Computed values

1. the reaction Cu(dmap)2* → Cu(CH3N(CH3)CH2C(CH3)O)(dmap)* + H* on Al-terminated θ-CuAl2(001) precovered with 1.1 dmap per nm², 1.83 nm² cell, dmap: 1-dimethylamino-2-propoxide: RPBE//rev-vdW-DF2 (remark: the surface itself rearranges; it binds differently on the clean surface) change in transition-state energy from the clean surface, with both energies relative to the gas 1.18 eV
2. C2H2 adsorbed on Al/Ni-terminated NiAl(110): detailed balance with unit sticking on optB88-vdW//rev-vdW-DF2 (remark: the same calculation in rev-vdW-DF2 missed its lab check on binding energies) desorption rate constant at 200 °C, log10(k/s⁻¹) -4.3, desorption rate constant at 300 °C, log10(k/s⁻¹) -0.6, desorption rate constant at 400 °C, log10(k/s⁻¹) 2.0
3. polar orthorhombic (Pca21) Hf0.5Zr0.5O2, (101) film at +3% biaxial strain, one quasi-random Hf16Zr16O64 cell, single domain, axis 1 the long one and 3 along the polarization as counted from fluorite: LDA (remark: not checked against measurements) elastic stiffness coefficient c11 (Voigt notation) 315 GPa, elastic stiffness coefficient c22 (Voigt notation) 394 GPa, elastic stiffness coefficient c33 (Voigt notation) 375 GPa, elastic stiffness coefficient c23 (Voigt notation) 116 GPa, elastic stiffness coefficient c13 (Voigt notation) 89 GPa, elastic stiffness coefficient c12 (Voigt notation) 99 GPa
4. gas-phase dissociation Ru(C4H6) → Ru + 1,3-C4H6, ligand: butadiene: PBE0-D3(BJ)//ωB97X-D3(BJ) (remark: not checked against measurements; an atom's spin-orbit lowering may be too small) bond dissociation energy at 0 K 2.26 eV